Simulation summary

At the r²SCAN+rVV10 level, the reaction Si-CH3 + HF → Si-F + CH4 of one molecule with one Si-CH3 bond in carbon-doped oxide (SiCOH) with one CH3 per Si (amorphous Si22C22O33H66 model) (single typical site: bond length 1.84 Å, Si under attack with 3 O and 1 C neighbors, departing C with 3 H and 1 Si neighbors and angles to the bond of 109°, 111° and 113°) (remark: barely checked against measurements; the glass is a bond-switching model; probably about 0.2 eV too low, to judge by coupled cluster on molecules) shows an energy of the activated complex relative to the free gas and the bare glass of 1.40 eV and an E_act with respect to the molecule's most favorable state next to the bond of 1.84 eV.

At the HSE06-D3(BJ)//r²SCAN+rVV10 level, the reaction Ru(chd)(CO)3 → Ru(chd)(CO)2* + CO (Ru(chd)(CO)3 = tricarbonyl(1,3-cyclohexadiene)ruthenium) at a full inhibitor layer of butylphosphonic acid (bound by BuPO3H2 + OH* → PC4H10O3* + H2O; 3.4 per nm²), less one molecule per cell, on amorphous SiO2 film surface with an areal OH density of 4.1/nm² (surface cell area 1.45 nm²) (remark: not checked against measurements; from a constrained structure, not a true saddle; one patch of a glass that a learned potential made; the slab has a lower form) shows an apparent activation energy relative to the separated reactants of 1.41 eV, a surface reaction barrier starting from the adsorbed state of 2.27 eV and an ETS(inhibited) − ETS(uninhibited), each at its best site of 0.62 eV.